Simulation summary

crystal & symmetry & system & functional & remark & result \\
\hline
baddeleyite (ZrO2) & - & F_O–F_i, most stable geometry for each charge state & r2SCAN & the supercell may bias an open shell's anisotropy; not checked against measurements & lowest principal value of the elastic dipole (positive if it expands the crystal) (charge +1, Fermi level at the valence band top) -0.1 eV; middle principal value of the elastic dipole (positive if it expands the crystal) (charge +1, Fermi level at the valence band top) 2.7 eV; highest principal value of the elastic dipole (positive if it expands the crystal) (charge +1, Fermi level at the valence band top) 8.1 eV \\
monoclinic InGaZnO4 (indium gallium zinc oxide) & P2/m, #10 & Li_Zn–Zn_Ga, cation-ordered structure, lowest-energy configuration for each charge state & HSEsol & the supercell may bias an open shell's anisotropy; not checked against measurements & lowest principal value of the elastic dipole (positive if it expands the crystal) (charge +1, Fermi level at the valence band top) 1.9 eV; middle principal value of the elastic dipole (positive if it expands the crystal) (charge +1, Fermi level at the valence band top) 2.8 eV; highest principal value of the elastic dipole (positive if it expands the crystal) (charge +1, Fermi level at the valence band top) 4.8 eV \\
alpha-Al2O3 & - & As_Al, most stable geometry for each charge state & DD-r2SCAN & the supercell may bias an open shell's anisotropy; not checked against measurements & lowest principal value of the elastic dipole (positive if it expands the crystal) (charge -1, Fermi level at the valence band top) 10.6 eV; middle principal value of the elastic dipole (positive if it expands the crystal) (charge -1, Fermi level at the valence band top) 28.1 eV; highest principal value of the elastic dipole (positive if it expands the crystal) (charge -1, Fermi level at the valence band top) 28.1 eV \\
orthorhombic HfO2 (hafnium oxide) & Pca21, #29 & Au_i, in the energetically most favorable arrangement on its migration route & r2SCAN & a rival form or path lies close; not checked against measurements & lowest principal value of the elastic dipole (positive if it expands the crystal) (charge +3, Fermi level at the valence band top) 23.9 eV; middle principal value of the elastic dipole (positive if it expands the crystal) (charge +3, Fermi level at the valence band top) 27.0 eV; highest principal value of the elastic dipole (positive if it expands the crystal) (charge +3, Fermi level at the valence band top) 48.7 eV \\
wurtzite GaN & P63mc & O on N's site next to a vacancy of Ga, in its lowest form at each charge & r2SCAN & the spin is unsure; not checked against measurements & lowest principal value of the elastic dipole (positive if it expands the crystal) (charge 0) -0.4 eV; middle principal value of the elastic dipole (positive if it expands the crystal) (charge 0) 0.3 eV; highest principal value of the elastic dipole (positive if it expands the crystal) (charge 0) 5.2 eV \\
α-quartz SiO2 & P3221 & Mg on Si's site next to a vacancy of O, in its lowest form at each charge & HSE06 & not checked against measurements & lowest principal value of the elastic dipole (positive if it expands the crystal) (charge 0) -6.7 eV; middle principal value of the elastic dipole (positive if it expands the crystal) (charge 0) 3.9 eV; highest principal value of the elastic dipole (positive if it expands the crystal) (charge 0) 7.4 eV \\
4H-SiC & - & Si_C, most stable geometry for each charge state & r2SCAN & not checked against measurements & lowest principal value of the elastic dipole (positive if it expands the crystal) (charge +1, Fermi level at the valence band top) 16.5 eV; middle principal value of the elastic dipole (positive if it expands the crystal) (charge +1, Fermi level at the valence band top) 22.0 eV; highest principal value of the elastic dipole (positive if it expands the crystal) (charge +1, Fermi level at the valence band top) 25.2 eV \\
Mo & Im-3m & Re on Mo's site next to a vacancy of Mo, in the lowest form on its migration path & PBEsol & a rival form or path lies close; this method missed its lab check & lowest principal value of the elastic dipole (positive if it expands the crystal) -11.8 eV; middle principal value of the elastic dipole (positive if it expands the crystal) -11.8 eV; highest principal value of the elastic dipole (positive if it expands the crystal) -10.9 eV \\
zinc-blende GaAs & F-43m & interstitial Sn, in the lowest form on its migration path & r2SCAN & a rival form or path lies close; this method missed its lab check & lowest principal value of the elastic dipole (positive if it expands the crystal) (charge +2, Fermi level at the valence band top) 15.4 eV; middle principal value of the elastic dipole (positive if it expands the crystal) (charge +2, Fermi level at the valence band top) 15.7 eV; highest principal value of the elastic dipole (positive if it expands the crystal) (charge +2, Fermi level at the valence band top) 15.7 eV \\
monoclinic Ga2O3 & - & N_O–Si_Ga, most stable geometry for each charge state & HSE06 & the pair may not be bound; the supercell may bias an open shell's anisotropy; not checked against measurements & lowest principal value of the elastic dipole (positive if it expands the crystal) (charge +1, Fermi level at the valence band top) -6.4 eV; middle principal value of the elastic dipole (positive if it expands the crystal) (charge +1, Fermi level at the valence band top) -1.8 eV; highest principal value of the elastic dipole (positive if it expands the crystal) (charge +1, Fermi level at the valence band top) -1.4 eV \\
C54 TiSi2 & - & C_Si & RPBE & not checked against measurements & lowest principal value of the elastic dipole (positive if it expands the crystal) -10.4 eV; middle principal value of the elastic dipole (positive if it expands the crystal) -5.8 eV; highest principal value of the elastic dipole (positive if it expands the crystal) -2.1 eV \\
orthorhombic NiSi & Pnma, #62 & N_i, in the energetically most favorable arrangement on its migration route & r2SCAN & a rival form or path lies close; not checked against measurements & lowest principal value of the elastic dipole (positive if it expands the crystal) 7.0 eV; middle principal value of the elastic dipole (positive if it expands the crystal) 9.4 eV; highest principal value of the elastic dipole (positive if it expands the crystal) 15.3 eV \\